{"formula": "ThBiTe", "sg": "P4/nmm, no. 129", "xc": "r2SCAN+rVV10", "bulk modulus B [GPa]": 73}
{"formula": "Mn2O2F", "sg": "Imma, no. 74", "xc": "r²SCAN", "cell volume per atom [Å3/atom]": 11}